First-principles data

The N_S–Nb_W center in 2H-WS2 (2H polytype, at the measured lattice, charge 0, atom: Nb with 1 N at 2.03 Å and 5 S at 2.45 to 2.48 Å, part of the defect) was studied in r2SCAN ΔSCF (remark: such values missed their lab check, which had only other elements), where its core-level Nb 3d binding-energy shift (relative to Nb on W's site at charge -1) equals 0.45 eV, its initial-state part of the Nb 3d shift (relative to Nb on W's site at charge -1) equals 0.50 eV and its final-state (screening) part of the Nb 3d shift (relative to Nb on W's site at charge -1) equals -0.05 eV.

Nb on Zr's site next to interstitial O in monoclinic ZrO2 [P21/c] (charge -1, atom: Nb with 8 O at 1.94 to 2.48 Å, part of the defect) was studied in HSE06 ΔSCF on r2SCAN geometries (remark: such values missed their lab check, which had only other elements), where its core-level Nb 3d binding-energy shift (relative to Nb on Zr's site at charge +1) equals -0.76 eV.